Within DFT (PBEsol), Mn2SeTe (P3m1) (at the lattice parameters of Zn2SeTe) is found to have a Fermi velocity averaged over the Fermi surface of 1.862 10⁵ m/s and a largest local spin magnetic moment μ_spin of 4.053 μB.

PbBeSTe (R3m) (uniaxially strained by -1.2% along [11-20]) was studied in rev-vdW-DF2, where its Fermi velocity averaged over the Fermi surface equals 11.13 10⁵ m/s, its ΔE vs. the undeformed cell equals -0.113 meV/atom and its uniaxial tensile stress (negative in compression) equals 0.196 GPa.

Within LAK, TiVMnFe (P4mm) (at 5 GPa) is found to have a Fermi velocity averaged over the Fermi surface of 4.497 10⁵ m/s.

the Li-La-Ga compound Li2LaGa (Fm-3m) was studied in DFT (r2SCAN), where its Fermi velocity averaged over the Fermi surface equals 3.694 10⁵ m/s.